[PBE] Hf2ZrSiO8 (space group Cm, #8): volume per atom = 13.0 A^3/atom
[PBEsol] In6P3As2Sb (space group P-4m2, #115), -3.6% strain applied along the [110] axis: unit-cell parameter a = 4.238 Å, length of lattice vector c = 18.39 Å, density = 5.302 g/cm³, average nearest-neighbour interatomic distance = 2.591 Å, shortest In–neighbor distance in the first coordination shell = 2.565 Å, maximum first-shell bond length around indium = 2.759 Å
[PBE] In3Al2GaP3As3 (space group Cm, #8): hole eff. mass (directional harmonic avg.) = 0.133 m₀
[SevenNet-l3i5 (machine-learned potential)] PbHfO2S (space group P4/mmm, #123): volume per atom = 17.6 A^3/atom
[GFN1-xTB (tight binding)] AlB5As6 (space group Pm, #6), under biaxial strain of +2% in the (100) plane: volume per atom = 14.8 A^3/atom
[B3LYP] Pb2FeNbO6 (space group Pmm2), spins alternating (100) planes: net magnetization = 0.00 μ_B/atom
[revPBE] ordered Zr0.5Ti0.5BiBr, two-dimensional (2D) nanosheet: calculated Eg = 0.00 eV
[PBE] YSc2N3 (space group P-3m1, #164), under biaxial strain of -1.6% in the (0001) plane (remark: without LO-TO splitting): ω_max(Γ) = 623 cm^-1
[r²SCAN] ZrNbN2 (space group R-3m, #166): formation energy from the elements = -1.59 eV/atom
[PET-OMat-S (machine-learned potential)] YHf2Ta (space group Pmm2, #25): formation energy from the elements = 0.23 eV/atom
[PBE] Cu2CoNi (space group P2/m): density = 8.852 g/cm³, average nearest-neighbour interatomic distance = 2.448 Å, unit-cell parameter a = 2.451 Å, b lattice parameter = 4.218 Å, length of lattice vector c = 4.455 Å, lattice angle β of the conventional cell = 94.58 degrees
[GFN1-xTB (tight binding)] MoSSe (space group Cm), at 0.5 GPa (remark: doubtful: it relaxed to a cell whose proportions differ from the given one's by over 8%): volume per atom = 18.8 A^3/atom
[PBEsol] Cd3Be3S5Se (space group P3m1, #156): calculated Eg = 1.61 eV
[MACE-MPA-0 (machine-learned potential)] ordered Sr0.5Ba0.5ZrO3 (space group Pmm2, #25) (remark: without LO-TO splitting): ω_max(Γ) = 746 cm^-1
[r²SCAN] Ti2MoN3 (space group P-3m1, #164): near-Fermi-level density of states (DOS, window half-width ≈ 0.2 eV) = 0.494 states/eV per atom
[PBE] spinel ZnCr2S4: maximum local spin moment = 2.687 μ_B